When the Ir1 Rh1 Ti4 (101) surface (P4/mmm) (8.7 Å film) is calculated with HSE06 hybrid DFT, the work function is 3.3 eV.

We ran HSE06 hybrid DFT on the Au1 Zr3 (110) surface (P4/mmm) (9.0 Å film) and found that its work function is 3.8 eV.

We ran HSE06 hybrid DFT on the (100) surface of ZrCoSi (P4/nmm) (5.6 Å film) and found that its work function is 3.9 eV.

We ran DFT (PBEsol) on the Zn3 Zr2 (100) surface (Fdd2) (4.6 Å film) and found that its work function is 4.3 eV.

When the Co1 Zr4 (010) surface (Ibam) (12.6 Å film) is calculated with HSE12s, the work function is 3.5 eV.

When the (100) surface of Nb3W3Mo2 (Immm) (9.0 Å film) is calculated with optPBE-vdW, the work function is 4.7 eV.

When the In1 Pd8 (110) surface (I4/mmm) (11.8 Å film) is calculated with DFT (PBEsol), the work function is 5.1 eV.

We ran r2SCAN+D3(BJ) on the In1 S1 Sc2 (11-20) surface (R-3m) (7.1 Å film) and found that its work function is 3.2 eV.

When the Ge2 Ir1 Mo2 Ni1 (001) surface (P-4m2) (18.9 Å film) is calculated with DFT (PBEsol), the work function is 4.3 eV.

When the (100) surface of Pd3Se (Cmcm) (3.8 Å film) is calculated with TM, the work function is 4.4 eV.

When the Pt1 U1 (001) surface (Cmcm) (9.9 Å film) is calculated with DFT-LDA, the work function is 4.0 eV.

When the Al1 Hf1 N1 Ti2 (110) surface (Cmcm) (6.0 Å film) is calculated with SG4, the work function is 3.4 eV.

When the (11-20) surface of Sc3Sb2S (P-3m1) (7.8 Å film) is calculated with r2SCAN+SOC, the work function is 3.9 eV.

We ran AM05 on the Al1 Cr1 Hf1 Ru1 (110) surface (F-43m) (11.0 Å film) and found that its work function is 4.1 eV.

When a (001) slab of Au2 Ga5 (about 10 Å thick (on the ordered crystal's own axes), with Hg for the outermost Au) is calculated with DFT-LDA, the work function is 4.3 eV.

We ran r2SCAN meta-GGA on the (110) surface of Hf4ZrC5 (I4/m) (15.5 Å film) and found that its work function is 3.8 eV.